Within DFT-r2SCAN, NbPtGa (P6_3/mmc, hexagonal) is found to have a maximum ρλ over the transport axes of 16.3 ×10⁻¹⁶ Ω m². Sc4PdAgGa2 (R-3m, rhombohedral) was studied in DFT-r2SCAN, where its rigidity modulus equals 32.3 GPa, its Young's modulus (Y) equals 87.2 GPa, its Poisson's ratio equals 0.35, its ρ_calc equals 5.86 g/cm³, its bulk modulus −V(∂P/∂V) equals 95.4 GPa and its universal anisotropic index equals 2.4. SbAs (antimony arsenide) (P2_13, cubic) was studied in r2SCAN+rVV10 shifted to the HSE06 gap, where its absorption coefficient at 589 nm from direct transitions equals 79 per μm and its limiting efficiency of a 0.5-micrometre-thick solar cell based on the direct absorption spectrum equals 18.3 %. Mg2Ga2Se4S (P-3m1, trigonal) was studied in r2SCAN+rVV10, where its hole effective mass in the ab plane equals 1.1 m_e. MgIr3 (Cmmm) was studied in DFT-r2SCAN, where its n(Ir 5d) per atom summed over filled states equals 8.1 and its barycentre of the filled part of the Ir 5d band referenced to the Fermi energy equals -3.18 eV. Cr3Co3B4 (Amm2) was studied in DFT-r2SCAN, where its average volume per atom equals 8.7 Å3/atom. Within r2SCAN+U, AgVF5 (C2/c) is found to have a highest spin moment in any atom-centred sphere of 0.77 Bohr magnetons, an average spin splitting in the highest 1 eV of occupied states of 0.010 eV, an average spin splitting in the lowest 1 eV of unoccupied states of 0.006 eV and an energy change from the most favourable altermagnetic order to the most favourable competing order of -0.2 meV per magnetic atom. Within DFT-r2SCAN, KBa2Ga2F11 (I4/mmm, tetragonal) is found to have an energy separation between the two highest valence bands of 0.00 eV. Na2Pa2O5Cl2 (I4/mmm, tetragonal) was studied in DFT-r2SCAN, where its ΔHf equals -3.10 eV/atom. SrCoGe2 (Cmcm, orthorhombic) was studied in DFT-r2SCAN, where its electric field gradient Vzz at Sr equals 1.77 ×10²¹ V/m², its electric field gradient asymmetry η at the strontium nucleus equals 0.48, its abs(CQ) for Sr equals 13.0 MHz, its max. NQR freq. (Sr) equals 2.13 MHz, its electric field gradient Vzz at Co equals 1.44 ×10²¹ V/m² and its electric field gradient asymmetry η at the cobalt nucleus equals 0.15. Sc8As3Te4Se (R-3m, rhombohedral) was studied in DFT-r2SCAN, where its minimum Sc–As interatomic distance equals 2.68 angstrom, its minimum Sc–Se interatomic distance equals 2.75 angstrom and its minimum Sc–Te interatomic distance equals 2.95 angstrom. Within DFT-r2SCAN, Ba2Zn2In (Immm, orthorhombic) is found to have a CIELAB lightness L* of 79, a redness (a*) of 0.00, a color parameter b* of 11 and a CIELAB chroma C* of 11.